Simulation summary

amorphous InGaZnO4 of low density (4.75 g/cm³), O atom (bonded to 1 In, 2 Ga and 1 Zn; 2.97 Å from the defect) at an O vacancy (charge +2; the missing O was bonded to 1 In, 1 Ga and 2 Zn; nearest metals Zn at 2.0 Å, Ga at 2.1 Å, Zn at 2.1 Å, In at 2.9 Å and Zn at 3.1 Å) | r2SCAN meta-GGA (remark: such values missed their lab check; a learned potential made the glass) | ¹⁷O quadrupole coupling constant (C_Q) -3.65 MHz | quadrupolar asymmetry 0.62